DFT results

With rev-vdW-DF2//r²SCAN+rVV10, we obtain for the reaction GeH3* + H* → GeH2* + H2(g) (elimination from an adsorbed fragment; the group's H leaves with the other site's H, and its Ge atom bonds to that site) at two neighbouring rebonded atoms at a step's foot (Si-GeH3 and Si-H) on otherwise hydrogen-terminated Si(001) 2x1 surface with rebonded SB-type steps (4.73 nm² cell) (remark: not checked against measurements) a reaction energy to the separated products of 0.94 eV, an E_rxn, adsorbed final state, no desorption of 0.87 eV and an energy required to desorb the gaseous product of 0.07 eV. Calculations on substitutional F on the O site in amorphous In-Zn-O (In:Zn = 1:5) (Fermi level at the conduction band minimum, against ½F2 and ½O2) with r²SCAN (remark: a learned potential made the glass; not checked against measurements) yield a standard deviation of the defect formation energy across sites (q = +1) of 0.33 eV. With r²SCAN on HSE06 geometries, we obtain for N on O's site in rutile SnO2 (space group P42/mnm) (charge +1, spin 1, about Cs symmetry, nucleus: Sn with 5 O at 1.97 to 2.07 Å and 1 N at 2.14 Å, 2.14 Å from the atom with the most spin) (remark: this charge is never the stable one) a ∫(ρ↑ − ρ↓) dV over the atom's Voronoi cell of -0.011 electrons. With BEEF-vdW on rescaled rev-vdW-DF2 geometries, we obtain for Ta-doped stepped Ru(10-15) (one dopant atom on the Ru site 3.9 Å below the surface) (remark: the same calculation in rev-vdW-DF2 missed its lab check on pure metals) a Ta_Ru defect formation energy with chemical potentials from solid Ta and solid Ru of -0.91 eV. With a collision-limit estimate on ωB97M-V//PBE0-D3(BJ), we obtain for the gas-phase reaction Rh(acac)(chd) → Rh(acac) + chd (acac: acetylacetonato, chd: 1,3-cyclohexadiene) (remark: not checked against measurements; unsure, as CCSD(T) disagrees; spin-contaminated; a ground state's spin is unsure) an upper limit of log10 k∞ (k∞ in s⁻¹) at 200 °C of -11.7, an upper limit of log10 k∞ (k∞ in s⁻¹) at 300 °C of -6.1 and an upper limit of log10 k∞ (k∞ in s⁻¹) at 400 °C of -2.2. Calculations on the gas-phase dissociative ionization e⁻ + ZnEt2(NH3) → ZnEt2⁺ + NH3 + 2 e⁻ with B2GP-PLYP-D3(BJ)//ωB97X-D3(BJ) (remark: not checked against measurements) yield a thermochemical threshold at 0 K of 8.39 eV. With PBEsol + defect scattering theory, we obtain for substitutional Pt in Cu (space group Fm-3m) (remark: spin-orbit coupling would change it) a residual resistivity per atomic percent in the dilute limit of 1.65 μΩ cm per at.%. With ωB97M-V//ωB97X-D3(BJ), we obtain for the gas-phase dissociation SiHMeCl⁻ → SiHCl⁻ + CH3 (remark: not checked against measurements) a dissociation energy D_0 of 3.01 eV. With LDA, we obtain for a parallel bilayer of boron phosphide on WS2 in AbA Bc stacking (sites lettered from the bottom, anions in capitals, strained to a common lattice) (remark: not checked against measurements) a valence-band maximum (VBM) vs. vacuum above the slab of -5.319 eV and a conduction band edge with respect to the vacuum level above the slab of -4.592 eV. Calculations on the sublimation Ga2(C5H9O2)2(Et)4(s) → Ga2(C5H9O2)2(Et)4(g) (C5H9O2 has SMILES [O-]CC1CCCO1) (molecular crystal, space group P21/c, 4 formula units per primitive cell, hypothetical packing copied from the Al analogue) with PBE0-D4//rev-vdW-DF2 (remark: the same calculation in rev-vdW-DF2 missed its lab check on differences between like compounds) yield a static-lattice sublimation energy of 120.1 kJ mol⁻¹, a sublimation enthalpy at 298 K, estimated as the static lattice energy magnitude minus 2RT of 115.1 kJ mol⁻¹ and a D4 London dispersion contribution to the sublimation energy (no vibrations) of 133.8 kJ mol⁻¹. With rev-vdW-DF2//r²SCAN+rVV10, we obtain for MoO2Cl2 adsorbed on a full inhibitor layer of 1-hexyne (bound by BuCCH → C6H9* + ½ H2; 5.9 per nm²), less one molecule per cell, on clean (110) facet of Mo (1.54 nm² cell) (remark: not checked against measurements; it binds more strongly between the inhibitors) a molecular E_ads, negative for exothermic adsorption of -0.50 eV. With LAK on r²SCAN geometries, we obtain for an In atom (neighbours O at 2.09, 2.10, 2.12, 2.14 and 2.18 Å; nearest metal Zn at 2.94 Å; 5.31 Å from the defect) at an O vacancy holding one H (charge 0; as H on metal; the missing O was bonded to 3 In and 1 Zn; nearest metals In at 1.8 Å, Zn at 2.2 Å, In at 2.5 Å, In at 2.7 Å and In at 2.8 Å) in amorphous InGaZnO4 of low density (5.53 g/cm³) (remark: a learned potential made the glass; it may ionize in a larger cell; this form is never the stable one in HSE06) a s-projected atomic spin population (PAW sphere) of 0.005 electrons, a p spin population ρp inside the atom's PAW sphere of 0.003 electrons and a net spin of d character in the atom's projector augmented-wave sphere of 0.001 electrons. With RPBE-D3//r²SCAN+rVV10, we obtain for α-cristobalite SiO2(101) (4.9 single silanols per nm²) with adsorbed HCOOH (coverage 0.61 per nm², intact) (remark: the same calculation in r2SCAN+rVV10 missed its lab check) a ΔE_ads (negative means binding) of -0.67 eV. With transition-state theory on optB88-vdW//r²SCAN+rVV10, we obtain for the reaction O-[C6H11]* + HfCl4 → O-HfCl3* + [C6H11]Cl at a full inhibitor layer of 3-hexyne (bound by hexyne + H* → C6H11*; 2.5 per nm²) on amorphous HfO2 with 6.7×10¹⁴ OH/cm² (1.19 nm² cell, gas at 10 Pa) (remark: not checked against measurements; from a constrained structure, not a true saddle; one patch of a glass that a learned potential made; the separated products may be too high; with estimated vibrations) a base-10 logarithm of the per-site net rate in s⁻¹ at 150 °C, assuming no competing reactions of -9.8, a base-10 logarithm of the per-site net rate in s⁻¹ at 250 °C, assuming no competing reactions of -5.8 and a base-10 logarithm of the per-site net rate in s⁻¹ at 350 °C, assuming no competing reactions of -4.8. Calculations on an O atom (neighbours Ga at 1.84 Å (which has 4 O), Zn at 1.91 Å (4 O), Zn at 1.94 Å (4 O)) in amorphous In-Ga-Zn-O (In:Ga:Zn = 1:1:4) (defect-free, quenched sample 4) with r²SCAN (remark: not checked against measurements; a learned potential made the glass) yield an initial-state chemical shift of the O 1s binding energy from its mean in the defect-free film of -0.37 eV. Calculations on an isolated neutral K–Ba atom pair (lowest electronic state found, head-on collision, by centre-of-mass energy) with scalar-relativistic CCSD(T) (remark: not checked against measurements) yield a classical turning point at 1000 eV of 0.607 Å and a classical turning point at 3000 eV of 0.4162 Å.